First-principles data

Compound, Space group, Case, Theory, Remark, Result
TiMnIrRu, No. 215, -, r²SCAN, -, crystal density 11.52 g/cm^3; avg. NN distance r_NN 2.636 Å; lattice parameter a 6.113 Å
C4O2Se4, P21/c, +0.75% biaxial strain in the (010) plane, rVV10, -, calculated electronic band gap 2.19 eV
PbMgSe₂, No. 166, "P1̄ ordering, 50% unlike pairs", HSE, doubtful: it includes the strain energy of another functional's geometry, energy difference ΔE with respect to the C2/m ordered configuration -10.42 meV atom⁻¹
Pb₂Hg₂SSe₃, No. 8, -, r²SCAN, doubtful: it relaxed to a cell whose proportions differ from the given one's by over 8%, formation energy -0.42 eV/atom